Computed values

[PBE+D3(BJ)] In8Se5S3 [P3m1]: atomic volume = 28 Å^3/atom
[PET-MAD-S 1.6 (machine-learned potential)] TiWAl [Fmm2]: atomic volume = 16 Å^3/atom
[DFT-PBEsol] Ca2GaSn [Amm2]: atomic volume = 28 Å^3/atom
[DFT-PBE] Pb₂ZrTiO₆ [Pmm2]: atomic volume = 14 Å^3/atom
[PET-MAD-S 1.6 (machine-learned potential)] Zr₃Cu₂Zn [Fd3̄m]: atomic volume = 17 Å^3/atom
[PET-OMat-S (machine-learned potential)] WTiSi₂ [Imm2], uniaxial strain ∥ [001]: +0.5%: atomic volume = 15 Å^3/atom
[DFT-PBEsol] ScBi2FeO6 [R3], -1% biaxial strain in the (0001) plane: atomic volume = 13 Å^3/atom
[DFT-PBEsol] AgAsO2 [C2]: atomic volume = 16 Å^3/atom